DFT results

Formula & Symmetry & System & Method & Result & expt. \\
\hline
K2Na2Ta3WO12 & R3m & - & r2SCAN & bulk modulus B 205 GPa & - \\
CaAs$_{2}$O$_{6}$ & P$\bar{3}$1m & temperature: 300 & Boltzmann equation in r2SCAN & average κ$_{L}$ at room temperature (BTE, r2SCAN) 17.15 W/m·K; worst-direction phonon thermal conductivity k$_{ph}$ at room temperature (Boltzmann transport, r2SCAN) 7.80 W/m·K; ratio of maximum to minimum directional lattice thermal conductivity at room temperature from the Boltzmann transport equation with the r2SCAN functional 2.80; mean phonon Γ/ω at room temperature (r2SCAN BTE) 0.85 %; r2SCAN BTE coherent share of κ$_{lat}$ at room temperature 1.91 % & - \\
(11$\bar{2}$3)-oriented Cu$_{3}$Zn$_{2}$S$_{5}$ surface & R3m & - & r2SCAN & surface energy per unit area 0.58 J/m^2 & - \\
Mn$_{3}$GeAs$_{4}$ & I$\bar{4}$2m & - & r2SCAN & bulk modulus B 62 GPa & - \\
CoZn$_{3}$ & P6$_{3}$/mmc & - & r2SCAN & E$_{f}$ -0.01 eV per atom & - \\
Tc$_{3}$O$_{8}$ & Cmmm & gap: HSE06, wavelength: 365, period: 100, width: 30, height: 150 & Meep, on r2SCAN & ER of the wire-grid polarizer (WGP) at 365 nm 22.3 dB; pass-axis transmittance of the wire grid at 365 nm 66 % & - \\
Li3Nd2(BO3)3 & P21/c & - & r2SCAN+rVV10 & bulk modulus B 114 GPa & - \\
CoTiTa$_{2}$O$_{8}$ & C2/m & - & r2SCAN+U & density 7.36 g/cm³; E$_{compound}$ − E$_{competing}$ phases 37 meV/atom & - \\
Y$_{2}$O$_{3}$ & R$\bar{3}$c & temperature: 300 & Boltzmann equation in r2SCAN & mean phonon thermal conductivity at room temperature calculated with the r2SCAN functional 13.4 W/m·K; worst-direction phonon thermal conductivity k$_{ph}$ at room temperature (Boltzmann transport, r2SCAN) 12.60 W/m·K; ratio of maximum to minimum directional lattice thermal conductivity at room temperature from the Boltzmann transport equation with the r2SCAN functional 1.09; mean phonon Γ/ω at room temperature (r2SCAN BTE) 1.58 %; r2SCAN BTE coherent share of κ$_{lat}$ at room temperature 2.44 % & Y2O3 (Ia-3): thermal conductivity 14 W/(m K) (293 K) \\
Sc$_{17}$Ti$_{18}$N$_{36}$ & I$\bar{4}$m2 & wavelength: 633, thickness: 10 & r2SCAN, for the best-conducting or the mean polarisation & energy of the first plasmon for the polarisation of highest conductivity or averaged over polarisations 1.80 eV & - \\
(112)-oriented ReRuP surface & Pnma & - & r2SCAN & surface energy per unit area 2.27 J/m^2 & - \\
BaSnS$_{3}$ & Pnma & carriers: electrons, per-atom: 0.05 & r2SCAN & r2SCAN superconducting T$_{c}$ for n-type doping of 0.05 electrons/atom 3.3 K; r2SCAN superconducting transition temperature from anisotropic theory with 0.05 added electrons per atom 3.1 K; r2SCAN electron-phonon coupling constant λ at a doping of 0.05 electrons per atom 0.57; ω$_{log}$ (r2SCAN, electron doping of 0.05 e/atom) 16.6 meV & - \\